Formula & Symmetry & Case & Functional & Result & experiment \\
\hline
WO$_{3}$ & #129 & - & DFT (PBEsol) & a-axis lattice constant 5.338 Å; length of lattice vector c 3.914 Å; mass density 6.905 g/cm^3; ⟨d$_{NN}$⟩ 1.837 Å; d$_{min}$(W–any atom) 1.772 Å & a = 5.25, c = 3.915 Å (tetragonal, above 700 °C); WO3 (P21/c): density 7.16 g/cm³ \\
TaWTe4 & - & sheet & DFT (PBE) & a-axis lattice constant 3.614 Å; b lattice parameter 6.261 Å; ⟨d$_{NN}$⟩ 2.759 Å; vertical distance between the top and bottom atoms 3.813 Å; distance from tantalum to the closest atom in its first coordination shell 2.793 Å; maximum first-shell bond length around tantalum 2.829 Å & - \\
MgGeO3 & Cm & -0.5% uniaxial strain along [100] & r2SCAN meta-GGA & a-axis lattice constant 12.34 Å; b lattice parameter 2.973 Å; length of lattice vector c 6.014 Å; mass density 4.496 g/cm^3; ⟨d$_{NN}$⟩ 1.826 Å; distance from oxygen to the closest atom in its first coordination shell 1.718 Å & unstrained MgGeO3 (ilmenite, R-3): density 4.97 g/cm³ \\
Ti$_{3}$IrSi$_{4}$ & #6 & -1% uniaxial strain along [001] & DFT (PBEsol) & a-axis lattice constant 4.908 Å; b lattice parameter 3.779 Å; length of lattice vector c 6.076 Å; mass density 6.607 g/cm^3; ⟨d$_{NN}$⟩ 2.476 Å; distance from silicon to the closest atom in its first coordination shell 2.426 Å & - \\